* (101)-oriented alpha-cristobalite SiO2 with a silanol number of 4.9 OH/nm2 (all single silanols), reaction O-SiCl3* + N2H4 → O-SiCl2(NHNH2)* + HCl (co-reactant's ligand exchange; following O-H* + SiCl4 → O-SiCl3* + HCl; the grafted Si is bonded to one O of the surface), calculated in a cell of 1.63 square nanometers: transition-state theory on RPBE//r²SCAN+rVV10 (remark: r2SCAN+rVV10 missed its lab check on barriers; a lower path may exist) log10 of the rate constant of crossing the barrier in s⁻¹ (from the adsorbed state, 400 °C) 7.4
* otherwise hydrogen-covered germanium (001)-(2×1) surface, reaction CH3* + H* → CH4(g) (recombinative desorption) at neighbouring atoms of two dimers in one row (Ge-CH3 and Ge-H), cell cross-section 2.56 nm² parallel to the surface: transition-state theory on rev-vdW-DF2//r²SCAN+rVV10 (remark: r2SCAN+rVV10 missed its lab check on barriers) log10 of the rate constant of crossing the barrier in s⁻¹ (300 °C) -5.7, log10 of the rate constant of crossing the barrier in s⁻¹ (400 °C) -2.8, log10 of the rate constant of crossing the barrier in s⁻¹ (500 °C) -0.8
* bare Ta(110), reaction NH2* → NH* + H* (ligand's decomposition on a metal; following NH3 → NH2* + H), 1.23 nm² cell: transition-state theory on RPBE//r²SCAN+rVV10 (remark: not checked against measurements) log10 of the rate constant of crossing the barrier in s⁻¹ (100 °C) 10.7, log10 of the rate constant of crossing the barrier in s⁻¹ (200 °C) 11.0, log10 of the rate constant of crossing the barrier in s⁻¹ (300 °C) 11.2, log10 of the rate constant of crossing the barrier in s⁻¹ (400 °C) 11.3
* clean AlSb(110), reaction Al(CH3)3(g) → Al(CH3)2* + CH3* (dissociative adsorption; Al(CH3)2 goes to the Sb atom and CH3 to the Al atom) at two bonded surface atoms (bare Al and bare Sb), 1.61 nm² cell: transition-state theory on r²SCAN+rVV10 (remark: this method missed its lab check on barriers) log10 of the rate constant of crossing the barrier in s⁻¹ (from the adsorbed state, 400 °C) 12.1
* (001)-(2×1) surface of Si with a Ge surface layer one atom thick, clean away from the reaction site, reaction PHC(CH3)3* → PH* + H* + CH2C(CH3)2(g) (β-hydride elimination; the group's β H atom goes to a surface Ge atom that is two bonds from its site) at the two atoms of one dimer (Ge-PHC(CH3)3 and Ge-H), cell cross-section 2.36 nm² parallel to the surface: transition-state theory on RPBE//r²SCAN+rVV10 (remark: not checked against measurements) log10 of the rate constant of crossing the barrier in s⁻¹ (400 °C) -1.6, log10 of the rate constant of crossing the barrier in s⁻¹ (600 °C) 1.8, log10 of the rate constant of crossing the barrier in s⁻¹ (800 °C) 4.0, log10 of the rate constant of crossing the barrier in s⁻¹ (1000 °C) 5.4
* amorphous Si3N4 with 4.3 NH2 and 4.3 NH per nm², etch step (*N)2SiF2 + HF(g) + HF(g) → (*N)SiF3 + *NH + HF(g) (HF breaking the Si-N back bond, with a second HF as the proton's relay; once the site has reacted with 1 HF), at the Si that starts bonded to F at 1.59, F at 1.61, N at 1.73 and N at 1.75 Å, whose 1.73 Å bond breaks, 1.16 nm² cell: transition-state theory on r²SCAN+rVV10 (remark: this method missed its lab check on barriers; a higher saddle may lie on the way; a proton is already shared or passed in the adsorbed state; its edge-sharing tetrahedra may be unusually reactive; one patch of a glass that a learned potential made; one site of one small amorphous model; the surface is metastable, as it has a lower form) log10 of the rate constant of crossing the barrier in s⁻¹ (from the adsorbed state, 25 °C) -13.0, log10 of the rate constant of crossing the barrier in s⁻¹ (from the adsorbed state, 250 °C) -2.0, log10 of the rate constant of crossing the barrier in s⁻¹ (from the adsorbed state, 600 °C) 3.8
* (110)-oriented CuCl surface, ligand transfer Cl* + Ga(CH3)3 → CH3* + GaCl(CH3)2, which hands CH3 to a top Cu atom (originally bonded to 3 Cl), simulation cell with a 1.60 nm² cross-section parallel to the surface: transition-state theory on HSE06-D3(BJ)//r²SCAN+rVV10 (remark: r2SCAN+rVV10 missed its lab check on barriers; a higher saddle may lie on the way; a lower path may exist; other bonds change too; the products lie above the transition state; the whole slab distorted, so it may not be the real surface) log10 of the rate constant of crossing the barrier in s⁻¹ (from the adsorbed state, 150 °C) -3.8, log10 of the rate constant of crossing the barrier in s⁻¹ (from the adsorbed state, 250 °C) -0.8, log10 of the rate constant of crossing the barrier in s⁻¹ (from the adsorbed state, 350 °C) 1.2
* clean GaSb (110), reaction Te(C2H5)2(g) → TeC2H5* + C2H5* (dissociative adsorption; TeC2H5 goes to the Sb atom and C2H5 to the Ga atom) at two bonded surface atoms (bare Ga and bare Sb), cell cross-section 1.58 nm² parallel to the surface: transition-state theory on r²SCAN+rVV10 (remark: this method missed its lab check on barriers) log10 of the rate constant of crossing the barrier in s⁻¹ (from the adsorbed state, 400 °C) 1.5, log10 of the rate constant of crossing the barrier in s⁻¹ (from the adsorbed state, 550 °C) 3.7, log10 of the rate constant of crossing the barrier in s⁻¹ (from the adsorbed state, 700 °C) 5.2
* uncovered (110) surface of TiO2 in the rutile structure, ligand transfer O* + Hacnac → O-H* + acnac* (acnac = 4-iminopent-2-en-2-olate), which hands acnac to a top Ti atom (originally bonded to 5 O), simulation cell with a 1.15 nm² cross-section parallel to the surface: transition-state theory on ωB97M-V//r²SCAN+rVV10 (remark: not checked against measurements; sensitive to the slab's thickness) log10 of the rate constant of crossing the barrier in s⁻¹ (from the adsorbed state, 150 °C) 4.6, log10 of the rate constant of crossing the barrier in s⁻¹ (from the adsorbed state, 250 °C) 6.2, log10 of the rate constant of crossing the barrier in s⁻¹ (from the adsorbed state, 350 °C) 7.2
* GaN(0001) with 75 % Cl coverage relative to top-layer Ga, ligand transfer Cl* + Hacac → acac* + HCl, which hands acac to a top Ga atom (originally bonded to 3 N and 2 Cl), simulation cell with a 1.05 nm² cross-section parallel to the surface: transition-state theory on r²SCAN+rVV10 (remark: this method missed its lab check on barriers; a higher saddle may lie on the way; other bonds change too; the polar slab has an unscreened field) log10 of the rate constant of crossing the barrier in s⁻¹ (from the adsorbed state, 150 °C) 2.9, log10 of the rate constant of crossing the barrier in s⁻¹ (from the adsorbed state, 250 °C) 4.7, log10 of the rate constant of crossing the barrier in s⁻¹ (from the adsorbed state, 350 °C) 5.9
* Si(100)(2×1) with two F atoms per dimer (one on each Si), etch step (*Si)2(*SiF)SiF → the surface without it + SiF2(g) (SiF2 leaving, with its neighbour's F; biaxially strained by +2%), computational cell spanning 1.23 nm² in the surface plane: transition-state theory on r²SCAN+rVV10 (remark: this method missed its lab check on barriers; for the first to leave a perfect terrace; the products lie above the transition state) log10 of the rate constant of crossing the barrier in s⁻¹ (25 °C) -64.4, log10 of the rate constant of crossing the barrier in s⁻¹ (250 °C) -29.9, log10 of the rate constant of crossing the barrier in s⁻¹ (600 °C) -11.5
* amorphous InGaZnO4 with a surface OH density of 6.9 nm⁻², reaction O-H* + ZrCp(NMe2)3 → O-Zr(C5H5)(NMe2)2* + HNMe2 (first ligand exchange), calculated in a cell of 1.16 square nanometers: transition-state theory on rev-vdW-DF2//r²SCAN+rVV10 (remark: r2SCAN+rVV10 missed its lab check on barriers; a barrierless path may exist; a higher saddle may lie on the way; one patch of a glass that a learned potential made) log10 of the rate constant of crossing the barrier in s⁻¹ (from the adsorbed state, 100 °C) -0.6, log10 of the rate constant of crossing the barrier in s⁻¹ (from the adsorbed state, 200 °C) 2.2, log10 of the rate constant of crossing the barrier in s⁻¹ (from the adsorbed state, 300 °C) 4.1, log10 of the rate constant of crossing the barrier in s⁻¹ (from the adsorbed state, 400 °C) 5.4
* amorphous Si2N2O with 1.7 NH2, 3.4 OH and 3.4 NH per nm², reaction NH2* + N2H4 → NHNH2* + NH3 (surface group's replacement), calculated in a cell of 1.18 square nanometers: transition-state theory on HSE06-D3(BJ)//r²SCAN+rVV10 (remark: not checked against measurements; its edge-sharing tetrahedra may be unusually reactive; one patch of a glass that a learned potential made) log10 of the rate constant of crossing the barrier in s⁻¹ (from the adsorbed state, 300 °C) -0.3, log10 of the rate constant of crossing the barrier in s⁻¹ (from the adsorbed state, 400 °C) 1.6
* hydroxylated (0001) surface of α-Al2O3 with a bridging OH density of 15.3 nm⁻², reaction O-H* + Mn(iPr-amd)2 → O-Mn(iPr-amd)* + HiPr-amd (first ligand exchange; iPr-amd = N,N'-diisopropylacetamidinato), cell cross-section 1.37 nm² parallel to the surface: transition-state theory on HSE06-D3(BJ)//r²SCAN+rVV10 (remark: r2SCAN+rVV10 missed its lab check on barriers; crowded by its periodic images; the products lie above the transition state) log10 of the rate constant of crossing the barrier in s⁻¹ (from the adsorbed state, 100 °C) 9.7, log10 of the rate constant of crossing the barrier in s⁻¹ (from the adsorbed state, 200 °C) 10.4, log10 of the rate constant of crossing the barrier in s⁻¹ (from the adsorbed state, 300 °C) 10.8, log10 of the rate constant of crossing the barrier in s⁻¹ (from the adsorbed state, 400 °C) 11.1
* otherwise clean InN(10-10), reaction Ga(CH3)2* + H* → GaCH3* + CH4(g) (elimination from an adsorbed fragment; the group's CH3 leaves with the other site's H) at two bonded surface atoms (In-H and N-Ga(CH3)2), 1.61 nm² cell: transition-state theory on r²SCAN+rVV10 (remark: not checked against measurements; a carrier lies partly on the slab's underside; the surface rearranged as it relaxed) log10 of the rate constant of crossing the barrier in s⁻¹ (400 °C) -0.1, log10 of the rate constant of crossing the barrier in s⁻¹ (550 °C) 2.3, log10 of the rate constant of crossing the barrier in s⁻¹ (700 °C) 3.9
* otherwise clean InAs(110), reaction SiH3* → SiH2* + H* (decomposition of an adsorbed fragment; the group's H moves to a surface In atom that is two bonds from its site, and its Si atom bonds to a surface As atom that is bonded to its site) at two bonded surface atoms (In-SiH3 and As-H), 1.57 nm² cell: transition-state theory on ωB97M-V//r²SCAN+rVV10 (remark: r2SCAN+rVV10 missed its lab check on barriers) log10 of the rate constant of crossing the barrier in s⁻¹ (400 °C) -1.5, log10 of the rate constant of crossing the barrier in s⁻¹ (550 °C) 0.9, log10 of the rate constant of crossing the barrier in s⁻¹ (700 °C) 2.6